[r2SCAN+rVV10] CF₄/Ge(100) adsorption system, bare p(2×2) substrate with buckled dimers, coverage 0.78 per nm², intact: shortest non-bonded adsorbate F to surface Ge distance = 3.27 Å, largest C-F bond length change upon adsorption = -0.005 Å